Computed values

Crystal, Symmetry, Case, Method, Theoretical electronic band gap [eV]
orthorhombic WCoNi6, Fmmm, -, HISS, 0.0
tetragonal Sr2FeIr4Ge3, P-4m2, -, PBEsol+DMFT, 0.0
monoclinic C9H9ClO3, P21, at 2 GPa, rVV10, 2.7
orthorhombic Rh4AgCu, Amm2, -, SOGGA, 0.0
tetragonal CaIn2Te4, I422, -4.5% biaxial strain in the (001) plane, revTPSS, 0.7
tetragonal Lu5IrIn4, P4/mmm, on the lattice of Sc5IrIn4, r2SCAN meta-GGA, 0.0
CdZn3PbO6, R3m, -, TPSS, 0.0
cubic Li3AsO4, P-43n, +1.5% biaxial strain in the (001) plane, HSE06 hybrid DFT, 5.9